Simulation summary

Within r2SCAN, Ir₅MnY₂B₂ (P4/mbm) is found to have a maximum magnetic moment on an individual atom of 3.92 Bohr magnetons, a μ_0M of 0.00 T, a modulus of the electron spin polarization P(E_F) of 0.00 % and an energy change from FM to the most stable non-FM ordering of -11 meV per magnetic atom.
BiGa₂Pt₆Mg₃ (I4/mmm) was studied in r2SCAN, where its enthalpy of formation equals -0.73 eV/atom.
Within r2SCAN, Cu₃FeCaBaAs₄ (Cmmm) is found to have a computed band gap of 0.00 eV.
Within HSE06, Ba16W7ReO39N (Cm) is found to have an enthalpy of formation of -2.62 eV/atom.